Simulation summary

Task: estimate the r2SCAN result for Ba3Ga3NbSi2O14 [P321].
Answer: zz component of the Si electric-field-gradient tensor in its principal axis system -2.36 ×10²¹ V/m² and η of the EFG at Si 0.00

Task: estimate the r2SCAN+rVV10 result for Ba2RuPtP [P4/nmm, #129].
Answer: zz component of the Ru electric-field-gradient tensor in its principal axis system 0.68 ×10²¹ V/m², η of the EFG at Ru 0.00, magnitude of CQ(Ru) 7.55 MHz, highest ν_NQR(Ru) 2.27 MHz, zz component of the P electric-field-gradient tensor in its principal axis system -1.70 ×10²¹ V/m² and η of the EFG at P 0.00

Q: What does r2SCAN+rVV10 give for SrPaBr6 [C2/c, #15]?
A: The zz component of the Sr electric-field-gradient tensor in its principal axis system is 2.28 ×10²¹ V/m², the η of the EFG at Sr is 0.40, the magnitude of CQ(Sr) is 16.8 MHz and the highest ν_NQR(Sr) is 2.76 MHz.

Task: estimate the r2SCAN+rVV10 result for BiScTe3 [R3m, #160].
Answer: zz component of the Bi electric-field-gradient tensor in its principal axis system 3.06 ×10²¹ V/m², η of the EFG at Bi 0.00, magnitude of CQ(Bi) 31.2 MHz, highest ν_NQR(Bi) 5.20 MHz, zz component of the Sc electric-field-gradient tensor in its principal axis system 0.22 ×10²¹ V/m² and η of the EFG at Sc 0.00

Task: estimate the r2SCAN+rVV10 result for InAl2SnSe6 [C2/c].
Answer: zz component of the In electric-field-gradient tensor in its principal axis system -8.94 ×10²¹ V/m², η of the EFG at In 0.17, magnitude of CQ(In) 167 MHz, highest ν_NQR(In) 27.7 MHz, zz component of the Al electric-field-gradient tensor in its principal axis system 0.68 ×10²¹ V/m² and η of the EFG at Al 0.85

Q: What does r2SCAN+rVV10 give for NaMgInCl6 [P-31c, #163]?
A: The zz component of the Cl electric-field-gradient tensor in its principal axis system is 9.72 ×10²¹ V/m², the η of the EFG at Cl is 0.97, the magnitude of CQ(Cl) is 19.2 MHz and the highest ν_NQR(Cl) is 11.0 MHz.

Task: estimate the r2SCAN+rVV10 result for K2TcBr6 [Fm-3m, #225].
Answer: zz component of the K electric-field-gradient tensor in its principal axis system 0.00 ×10²¹ V/m², zz component of the Tc electric-field-gradient tensor in its principal axis system -0.029 ×10²¹ V/m², η of the EFG at Tc 0.00, magnitude of CQ(Tc) 0.091 MHz, highest ν_NQR(Tc) 0.015 MHz and zz component of the Br electric-field-gradient tensor in its principal axis system 30.4 ×10²¹ V/m²

Q: What does r2SCAN+rVV10 give for SiH2Se [Pnna, #52]?
A: The zz component of the Si electric-field-gradient tensor in its principal axis system is -4.97 ×10²¹ V/m², the η of the EFG at Si is 0.86, the zz component of the H electric-field-gradient tensor in its principal axis system is 1.38 ×10²¹ V/m², the η of the EFG at H is 0.02, the magnitude of CQ(H) is 0.095 MHz and the highest ν_NQR(H) is 0.072 MHz.

Task: estimate the r2SCAN+rVV10 result for CsCd2InCl6 [Cmcm, #63].
Answer: zz component of the Cs electric-field-gradient tensor in its principal axis system -3.08 ×10²¹ V/m², η of the EFG at Cs 0.83, magnitude of CQ(Cs) 0.256 MHz, highest ν_NQR(Cs) 0.051 MHz, zz component of the Cd electric-field-gradient tensor in its principal axis system -17.8 ×10²¹ V/m² and η of the EFG at Cd 0.06

Task: estimate the r2SCAN result for AgAsS2O8 [R-3, #148].
Answer: zz component of the Ag electric-field-gradient tensor in its principal axis system 2.53 ×10²¹ V/m², η of the EFG at Ag 0.00, zz component of the As electric-field-gradient tensor in its principal axis system 0.46 ×10²¹ V/m², η of the EFG at As 0.00, magnitude of CQ(As) 3.44 MHz and highest ν_NQR(As) 1.72 MHz

Q: What does r2SCAN+rVV10 give for C2H10BGa [P2_12_12_1, #19]?
A: The zz component of the Ga electric-field-gradient tensor in its principal axis system is -31.3 ×10²¹ V/m², the η of the EFG at Ga is 0.69, the magnitude of CQ(Ga) is 130 MHz, the highest ν_NQR(Ga) is 69.7 MHz, the zz component of the B electric-field-gradient tensor in its principal axis system is -0.95 ×10²¹ V/m² and the η of the EFG at B is 0.30.

Q: What does r2SCAN give for CuZn6Al2 [C2/m, #12]?
A: The zz component of the Cu electric-field-gradient tensor in its principal axis system is 3.42 ×10²¹ V/m², the η of the EFG at Cu is 0.04, the magnitude of CQ(Cu) is 18.2 MHz, the highest ν_NQR(Cu) is 9.09 MHz, the zz component of the Al electric-field-gradient tensor in its principal axis system is 1.47 ×10²¹ V/m² and the η of the EFG at Al is 0.81.

Task: estimate the r2SCAN result for Zr3Pd4Ge2Si2 [Immm, #71].
Answer: zz component of the Pd electric-field-gradient tensor in its principal axis system -1.81 ×10²¹ V/m², η of the EFG at Pd 0.87, magnitude of CQ(Pd) 28.9 MHz, highest ν_NQR(Pd) 7.82 MHz, zz component of the Ge electric-field-gradient tensor in its principal axis system 8.83 ×10²¹ V/m² and η of the EFG at Ge 0.14

Task: estimate the r2SCAN result for Sr2Pd4Al3 [Cmce, #64].
Answer: zz component of the Sr electric-field-gradient tensor in its principal axis system 1.78 ×10²¹ V/m², η of the EFG at Sr 0.14, magnitude of CQ(Sr) 13.1 MHz and highest ν_NQR(Sr) 2.18 MHz

Task: estimate the r2SCAN result for Zr6TiNb [I4/mmm].
Answer: zz component of the Ti electric-field-gradient tensor in its principal axis system 1.45 ×10²¹ V/m², η of the EFG at Ti 0.00, magnitude of CQ(Ti) 8.66 MHz, highest ν_NQR(Ti) 1.86 MHz, zz component of the Nb electric-field-gradient tensor in its principal axis system 4.19 ×10²¹ V/m² and η of the EFG at Nb 0.00

Task: estimate the r2SCAN+rVV10 result for C16H16BrNO3 [P-1, #2].
Answer: zz component of the N electric-field-gradient tensor in its principal axis system -8.63 ×10²¹ V/m², η of the EFG at N 0.10, magnitude of CQ(N) 4.26 MHz, highest ν_NQR(N) 3.30 MHz, zz component of the Br electric-field-gradient tensor in its principal axis system 71.7 ×10²¹ V/m² and η of the EFG at Br 0.07

Q: What does r2SCAN give for MgHgSi2P4 [I-4]?
A: The zz component of the Mg electric-field-gradient tensor in its principal axis system is 1.32 ×10²¹ V/m², the η of the EFG at Mg is 0.00, the magnitude of CQ(Mg) is 6.34 MHz, the highest ν_NQR(Mg) is 1.90 MHz, the zz component of the P electric-field-gradient tensor in its principal axis system is -6.37 ×10²¹ V/m² and the η of the EFG at P is 0.52.

Q: What does r2SCAN give for Sr2NiAu [Amm2]?
A: The zz component of the Ni electric-field-gradient tensor in its principal axis system is 1.79 ×10²¹ V/m², the η of the EFG at Ni is 0.17, the magnitude of CQ(Ni) is 7.00 MHz and the highest ν_NQR(Ni) is 3.52 MHz.

Task: estimate the r2SCAN result for Hf3PTe3 [I4132].
Answer: zz component of the Hf electric-field-gradient tensor in its principal axis system 6.92 ×10²¹ V/m², η of the EFG at Hf 0.88, magnitude of CQ(Hf) 564 MHz, highest ν_NQR(Hf) 111 MHz, zz component of the P electric-field-gradient tensor in its principal axis system -0.41 ×10²¹ V/m² and η of the EFG at P 0.00

Q: What does r2SCAN give for MgNi3As2 [C2/m, #12]?
A: The zz component of the Mg electric-field-gradient tensor in its principal axis system is 0.86 ×10²¹ V/m², the η of the EFG at Mg is 0.71, the magnitude of CQ(Mg) is 4.12 MHz and the highest ν_NQR(Mg) is 1.14 MHz.

Task: estimate the r2SCAN+rVV10 result for cadmium phosphorus triselenide [C2/m, #12].
Answer: zz component of the Cd electric-field-gradient tensor in its principal axis system -1.92 ×10²¹ V/m², η of the EFG at Cd 0.44, zz component of the P electric-field-gradient tensor in its principal axis system -0.034 ×10²¹ V/m² and η of the EFG at P 0.39

Q: What does r2SCAN give for Rh2Pt6Sn [P42/mnm]?
A: The zz component of the Rh electric-field-gradient tensor in its principal axis system is 1.03 ×10²¹ V/m², the η of the EFG at Rh is 0.20, the zz component of the Sn electric-field-gradient tensor in its principal axis system is 3.93 ×10²¹ V/m² and the η of the EFG at Sn is 0.54.

Q: What does r2SCAN give for ErCd2 [P6/mmm, #191]?
A: The zz component of the Cd electric-field-gradient tensor in its principal axis system is 13.3 ×10²¹ V/m² and the η of the EFG at Cd is 0.00.

Q: What does r2SCAN+rVV10 give for GaTeBr [Cmc2_1, #36]?
A: The zz component of the Br electric-field-gradient tensor in its principal axis system is 38.5 ×10²¹ V/m², the η of the EFG at Br is 0.04, the magnitude of CQ(Br) is 288 MHz and the highest ν_NQR(Br) is 144 MHz.

Task: estimate the r2SCAN+rVV10 result for CsTlInCl3 [C2/m].
Answer: zz component of the In electric-field-gradient tensor in its principal axis system -6.50 ×10²¹ V/m², η of the EFG at In 0.26, magnitude of CQ(In) 121 MHz and highest ν_NQR(In) 20.1 MHz

Task: estimate the r2SCAN+rVV10 result for Cs2SnAs2Te6 [P-3, #147].
Answer: zz component of the Cs electric-field-gradient tensor in its principal axis system 0.77 ×10²¹ V/m², η of the EFG at Cs 0.00, magnitude of CQ(Cs) 0.064 MHz, highest ν_NQR(Cs) 0.014 MHz, zz component of the Sn electric-field-gradient tensor in its principal axis system -2.11 ×10²¹ V/m² and η of the EFG at Sn 0.00

Task: estimate the r2SCAN result for CsAuSiH6 [P1, #1].
Answer: zz component of the Cs electric-field-gradient tensor in its principal axis system 2.12 ×10²¹ V/m², η of the EFG at Cs 0.46, magnitude of CQ(Cs) 0.176 MHz, highest ν_NQR(Cs) 0.037 MHz, zz component of the Si electric-field-gradient tensor in its principal axis system -0.55 ×10²¹ V/m² and η of the EFG at Si 0.87

Q: What does r2SCAN give for YCoNi2Ga4 [R-3m, #166]?
A: The zz component of the Ni electric-field-gradient tensor in its principal axis system is 0.26 ×10²¹ V/m², the η of the EFG at Ni is 0.52, the magnitude of CQ(Ni) is 1.02 MHz and the highest ν_NQR(Ni) is 0.533 MHz.

Q: What does r2SCAN give for Y2RuInC [P4/mmm, #123]?
A: The zz component of the Y electric-field-gradient tensor in its principal axis system is -13.4 ×10²¹ V/m², the η of the EFG at Y is 0.71, the zz component of the Ru electric-field-gradient tensor in its principal axis system is -20.9 ×10²¹ V/m², the η of the EFG at Ru is 0.00, the magnitude of CQ(Ru) is 233 MHz and the highest ν_NQR(Ru) is 69.9 MHz.

Q: What does r2SCAN give for Zr3In [Pm-3m]?
A: The zz component of the Zr electric-field-gradient tensor in its principal axis system is -1.96 ×10²¹ V/m², the η of the EFG at Zr is 0.00, the magnitude of CQ(Zr) is 8.32 MHz, the highest ν_NQR(Zr) is 2.50 MHz and the zz component of the In electric-field-gradient tensor in its principal axis system is 0.00 ×10²¹ V/m².

Q: What does r2SCAN give for LaRhPtP [P4/nmm]?
A: The zz component of the La electric-field-gradient tensor in its principal axis system is -2.21 ×10²¹ V/m², the η of the EFG at La is 0.00, the magnitude of CQ(La) is 11.0 MHz, the highest ν_NQR(La) is 2.36 MHz, the zz component of the Rh electric-field-gradient tensor in its principal axis system is -2.12 ×10²¹ V/m² and the η of the EFG at Rh is 0.00.

Q: What does r2SCAN+U give for thallium cobalt trichloride [P6_3/mmc, #194]?
A: The zz component of the Tl electric-field-gradient tensor in its principal axis system is 4.85 ×10²¹ V/m², the η of the EFG at Tl is 0.00, the zz component of the Co electric-field-gradient tensor in its principal axis system is 8.60 ×10²¹ V/m², the η of the EFG at Co is 0.00, the magnitude of CQ(Co) is 87.3 MHz and the highest ν_NQR(Co) is 18.7 MHz.